Calculations on Tl2CdGeS4 [I-42m, #121] with r2SCAN yield a ρ of 5.94 g/cm³, a signed distance to the hull of all other phases (positive above) of 13 meV atom⁻¹ and an E_coh of 3.19 eV/atom. With r²SCAN+U, we obtain for W(AsO3)(AsO4) [P3, #143] a ρ of 5.00 g/cm³ and a signed distance to the hull of all other phases (positive above) of 49 meV atom⁻¹. Calculations on Al4SiC4 [Pnnm] with r2SCAN yield a ρ of 3.05 g/cm³ and an E_coh of 5.71 eV/atom. When Al4SiC4 (hexagonal, P63mc) is measured, the density is 3.03 g/cm³. With r2SCAN, we obtain for Ca2AgSi2 [C2/m, #12] a ρ of 3.68 g/cm³, a signed distance to the hull of all other phases (positive above) of 12 meV atom⁻¹, an E_coh of 3.78 eV/atom and a density of states at the Fermi level of 0.31 per eV per atom. With r2SCAN, we obtain for NaHf2N3 [Fddd, #70] a ρ of 9.75 g/cm³, a signed distance to the hull of all other phases (positive above) of 42 meV atom⁻¹ and an E_coh of 6.32 eV/atom. With r2SCAN, we obtain for MnCoGe [Ima2] a ρ of 7.97 g/cm³, a signed distance to the hull of all other phases (positive above) of -9 meV atom⁻¹, an E_coh of 4.19 eV/atom and a density of states at the Fermi level of 0.29 per eV per atom. With r2SCAN, we obtain for Nb2Mo4GaSb [Pmmm, #47] a ρ of 9.63 g/cm³, a signed distance to the hull of all other phases (positive above) of 58 meV atom⁻¹, an E_coh of 5.25 eV/atom and a density of states at the Fermi level of 0.44 per eV per atom. Calculations on Pb8Tb18MnI18 [Cm, #8] with r²SCAN+rVV10 yield a ρ of 7.22 g/cm³, a signed distance to the hull of all other phases (positive above) of 41 meV atom⁻¹ and a density of states at the Fermi level of 0.00 per eV per atom. Calculations on Li11Ti24N36 [Cmmm, #65] with r2SCAN yield a ρ of 4.30 g/cm³, a signed distance to the hull of all other phases (positive above) of 31 meV atom⁻¹, an E_coh of 5.84 eV/atom and a density of states at the Fermi level of 0.10 per eV per atom. Calculations on Li7Ti16N24 [Pmmm, #47] with r2SCAN yield a ρ of 4.29 g/cm³, a signed distance to the hull of all other phases (positive above) of 48 meV atom⁻¹, an E_coh of 5.85 eV/atom and a density of states at the Fermi level of 0.13 per eV per atom. Calculations on Sc2Cr3O12 [R-3, #148] with r²SCAN+rVV10 yield a ρ of 2.63 g/cm³, a signed distance to the hull of all other phases (positive above) of -71 meV atom⁻¹ and an E_coh of 5.59 eV/atom. With r2SCAN, we obtain for V3Ni13Zn2 [Cmmm] a ρ of 8.79 g/cm³, a signed distance to the hull of all other phases (positive above) of 40 meV atom⁻¹, an E_coh of 4.48 eV/atom and a density of states at the Fermi level of 0.69 per eV per atom. Calculations on NaNb9C6S6 [P-31m, #162] with r2SCAN yield a ρ of 5.46 g/cm³, a signed distance to the hull of all other phases (positive above) of 29 meV atom⁻¹, an E_coh of 6.52 eV/atom and a density of states at the Fermi level of 0.31 per eV per atom. With r2SCAN, we obtain for TlLaO3 [P3m1, #156] a ρ of 8.55 g/cm³, a signed distance to the hull of all other phases (positive above) of 120 meV atom⁻¹ and an E_coh of 5.06 eV/atom. Calculations on Nb4FeGa [P4/mcc, #124] with r2SCAN yield a ρ of 8.29 g/cm³, a signed distance to the hull of all other phases (positive above) of 83 meV atom⁻¹, an E_coh of 5.65 eV/atom and a density of states at the Fermi level of 0.87 per eV per atom. With r²SCAN+rVV10, we obtain for Ba2ZrO4 [Pnma, #62] a ρ of 5.33 g/cm³ and an E_coh of 6.36 eV/atom. With r2SCAN, we obtain for Ac4CdP4Te [P3m1] a ρ of 6.63 g/cm³, a signed distance to the hull of all other phases (positive above) of 37 meV atom⁻¹ and an E_coh of 4.59 eV/atom. With r2SCAN, we obtain for SrPb5Be24Hf6O42 [P31m] a ρ of 6.98 g/cm³ and an E_coh of 6.32 eV/atom. With r2SCAN, we obtain for Co2Ni [P-3m1] a ρ of 9.19 g/cm³, a signed distance to the hull of all other phases (positive above) of 28 meV atom⁻¹, an E_coh of 4.70 eV/atom and a density of states at the Fermi level of 0.64 per eV per atom. With r²SCAN+rVV10, we obtain for Ba3AlO4F [I4/mcm] a ρ of 5.84 g/cm³, a signed distance to the hull of all other phases (positive above) of 18 meV atom⁻¹ and an E_coh of 5.85 eV/atom. With r²SCAN+rVV10, we obtain for TlIn5GaO9F3 [P1] a ρ of 7.45 g/cm³ and a signed distance to the hull of all other phases (positive above) of 24 meV atom⁻¹. With PBEsol, we obtain for TlZrF7 [P2_1/c, #14] a ρ of 5.35 g/cm³. Calculations on Ti5CN3 [R3m, #160] with r2SCAN yield a ρ of 5.07 g/cm³, a signed distance to the hull of all other phases (positive above) of 38 meV atom⁻¹, an E_coh of 6.63 eV/atom and a density of states at the Fermi level of 0.46 per eV per atom. Calculations on Rb31BaLaTi7O32 [P1] with r²SCANh yield a ρ of 4.00 g/cm³. Calculations on CaYAlGeO6 [P21] with r2SCAN yield a ρ of 5.24 g/cm³ and an E_coh of 6.14 eV/atom. With r2SCAN, we obtain for Cs8Zn11GeS16 [P1, #1] a ρ of 4.15 g/cm³, a signed distance to the hull of all other phases (positive above) of 40 meV atom⁻¹ and an E_coh of 3.13 eV/atom. Calculations on Ga2AlS4 [R-3m, #166] with r²SCAN+rVV10 yield a ρ of 3.43 g/cm³, a signed distance to the hull of all other phases (positive above) of 19 meV atom⁻¹ and an E_coh of 4.10 eV/atom. With r2SCAN, we obtain for Ti3TaN4 [R-3m, #166] a ρ of 8.08 g/cm³, a signed distance to the hull of all other phases (positive above) of 91 meV atom⁻¹, an E_coh of 6.85 eV/atom and a density of states at the Fermi level of 0.42 per eV per atom. Calculations on ScTi3Ru6Si2 [Immm, #71] with r2SCAN yield a ρ of 8.46 g/cm³, a signed distance to the hull of all other phases (positive above) of 54 meV atom⁻¹, an E_coh of 6.27 eV/atom and a density of states at the Fermi level of 0.41 per eV per atom. Calculations on LaIrO3 [Pnma] with r2SCAN yield a ρ of 9.89 g/cm³, a signed distance to the hull of all other phases (positive above) of 75 meV atom⁻¹ and an E_coh of 6.15 eV/atom. With r2SCAN, we obtain for CsZr3Ta6N12 [P-31m] a ρ of 8.53 g/cm³, a signed distance to the hull of all other phases (positive above) of 262 meV atom⁻¹, an E_coh of 6.77 eV/atom and a density of states at the Fermi level of 0.44 per eV per atom. With r2SCAN, we obtain for CsTi2Ir8Sb2 [P4/mmm, #123] a ρ of 13.35 g/cm³, a signed distance to the hull of all other phases (positive above) of 67 meV atom⁻¹, an E_coh of 6.11 eV/atom and a density of states at the Fermi level of 0.44 per eV per atom.